We ran r2SCAN+rVV10 on P4/mmm PdHg(101) on Cmc21 Mg2PN3(100) and found that its shortest interatomic distance across the interface is 2.17 angstrom and its dipole-induced potential shift at the interface is 1.65 eV.
When (110)-oriented WSi2 contact on (111)-oriented silicon, with bismuth substituted for silicon at the interface (1.95·10¹⁴ at./cm²) is calculated with r²SCAN (remark: the contact is strongly strained; a lone dopant may differ; an idealized interface; this method failed its lab check), the energy difference ΔE for Si-site substitution in bulk-like Si, measured from the main interface site is 0.92 eV, the energy at the substitutional site in the sixth Si atomic layer relative to the main interface site is 0.86 eV, the substitutional impurity energy in the third atomic plane of silicon, referenced to the principal interface site is 0.27 eV, the relative energy (Si site in the 2nd Si atomic layer vs. main interface site) is 0.15 eV, the energy on the substitutional site in the first atomic layer of Si relative to the main interface site is 0.00 eV and the ΔE (substituting for Si in bulk WSi2, relative to the main interface site) is 4.50 eV.
When Sr0.5Ca0.5SnO3/Sr0.5Pb0.5ZrO3 on LaScO3(001) is calculated with a dielectric-dependent hybrid + SOC (remark: this method failed a lab check: barrier for electrons), the conduction band offset (Sr0.5Pb0.5ZrO3 relative to Sr0.5Ca0.5SnO3) is 1.330 eV.
When TiAl2 deposited on 4H-SiC(0001) is calculated with r²SCAN, the interface energy is 1.61 J/m².
We ran HSE06 + SOC on the interface of InxAl1−xP (x = 0.8125) with In0.75Al0.25As0.9375P0.0625, strained to InP (001) and found that its conduction band offset (In0.75Al0.25As0.9375P0.0625 relative to In0.8125Al0.1875P) is -0.342 eV, its valence band offset (In0.8125Al0.1875P relative to In0.75Al0.25As0.9375P0.0625) is -0.398 eV, its calculated energy gap of In0.8125Al0.1875P is 1.676 eV and its calculated energy gap of In0.75Al0.25As0.9375P0.0625 is 0.936 eV.
We ran r²SCAN on Ta2Si on Si(111), with segregated Li and found that its interface energy is 1.20 J/m².
We ran r²SCAN on RhIn deposited on c-BN(110) and found that its interface energy is 3.74 J/m².
When a film of orthorhombic Bi2O2S(021) on rhombohedral RbYS2(0001) is calculated with r2SCAN+rVV10 with HSE06 band edges, the valence band offset (Bi2O2S relative to RbYS2) is -0.80 eV.
We ran HSE06 + SOC on the interface of InxGa1−xAs (x = 0.6875) with ZnTe, strained to MgS0.5Te0.5 (110) (remark: this method failed a lab check: barrier for electrons) and found that its conduction band offset (ZnTe relative to In0.6875Ga0.3125As) is 1.634 eV.
When a film of bcc Mo(110) on antifluorite Rh2P(110) is calculated with r2SCAN+rVV10, the ideal work of separation (W_sep) is 4.37 J/m², the shortest interatomic distance across the interface is 2.58 angstrom and the work function difference (Mo minus Rh2P) is -0.23 eV.
When MoSi2 on GaP(001) is calculated with r²SCAN, the interface energy is 1.90 J/m².
We ran r2SCAN with hybrid band edges on the a-Mg0.6Al0.4O1.03N0.11/GaN interface (remark: a learned potential made the glass) and found that its valence band offset (GaN relative to Mg0.6Al0.4O1.03N0.11) is 0.864 eV.
We ran r²SCAN on Os3Y on amorphous HfO2 (remark: a learned potential made the glass; this method failed a lab check: effective work function on HfO₂) and found that its effective gate work function φ_m,eff is 3.605 eV.
When monoclinic Zn3Mo2O9(001) contacted by orthorhombic HfTe5(010) is calculated with r2SCAN+rVV10 with HSE06 band edges (remark: this method failed a lab check: a barrier's change between two metals on one substrate), the n-type SBH is 1.97 eV and the p-type SBH is 2.44 eV.
We ran r2SCAN+rVV10 with HSE06 band edges on F-43m InSb(110) on P-4m2 HgCdTe2(112) [zincblende (110)], fit 3 (remark: not checked against measurements) and found that its valence band offset (InSb relative to HgCdTe2) is 0.36 eV and its conduction band offset (InSb relative to HgCdTe2) is 0.02 eV.
When YGa2 deposited on Ge(111) is calculated with r2SCAN with HSE06 band edges (remark: this method failed its lab check), the n-type SBH is 0.37 eV and the p-type SBH is 0.28 eV.
When VSi2 on InAlP2(110) is calculated with r²SCAN, the interface energy is 1.72 J/m².
When (11-20)-oriented Sc3Si5 contact on (001)-oriented silicon, with tin substituted for silicon at the interface (1.12·10¹⁴ at./cm²) is calculated with HSE06 (remark: an idealized interface; the same calculation in r2SCAN failed its lab check), the energy difference ΔE for Si-site substitution in bulk-like Si, measured from the main interface site is 0.64 eV, the substitutional impurity energy in the third atomic plane of silicon, referenced to the principal interface site is 0.44 eV, the energy on the substitutional site in the first atomic layer of Si relative to the main interface site is 0.00 eV and the ΔE (substituting for Si in bulk Sc3Si5, relative to the main interface site) is 0.49 eV.
When 1L WS2 supported on Tl(10-10) is calculated with r2SCAN+rVV10, the change in vacuum level upon adsorption of the 2D material is 0.520 eV.
We ran r2SCAN+rVV10 with dielectric-dependent hybrid r2SCAN band edges on a film of cubic InP(100) on cubic CuBr(100), coincidence cell 2 (remark: not checked against measurements) and found that its valence band offset (InP relative to CuBr) is -0.07 eV and its conduction band offset (InP relative to CuBr) is -1.21 eV.
We ran r2SCAN+rVV10 on a film of α-Pt2Si(101) on monoclinic Al2O3(100) and found that its shortest interatomic distance across the interface is 2.55 angstrom and its dipole-induced potential shift at the interface is 0.52 eV.
We ran r2SCAN+rVV10 with HSE06 band edges on a film of orthorhombic RuP2(010) on benitoite-type BaTiSi3O9(11-20) and found that its valence band offset (RuP2 relative to BaTiSi3O9) is 2.93 eV and its conduction band offset (RuP2 relative to BaTiSi3O9) is -1.09 eV.
We ran r2SCAN+rVV10 with HSE06 band edges on a film of trigonal La2O3(0001) on rhombohedral CsICl2(10-11) and found that its valence band offset (La2O3 relative to CsICl2) is 0.15 eV and its conduction band offset (La2O3 relative to CsICl2) is 2.21 eV.
When P42/mnm IrO2(110) on R-3m SnSb2Te4(0001) is calculated with r2SCAN+rVV10 with HSE06 band edges (remark: this method failed a lab check: a barrier's change between two metals on one substrate), the n-type SBH is 0.11 eV and the p-type SBH is 0.11 eV.